SrCO3 (Cmcm) / DFT-r2SCAN / net magnetic moment μ 0.00 Bohr magnetons per atom
GaCu4Mn (P-3m1) / DFT-r2SCAN / atomic volume 12.7 Å3/atom